Calculated properties

Compound	Case	Theory	Mixing energy relative to isostructural GeTe and GeSe sheets [meV atom⁻¹]
Ge4TeSe3	nanosheet	PET-OMAD-S (machine-learned potential)	2.645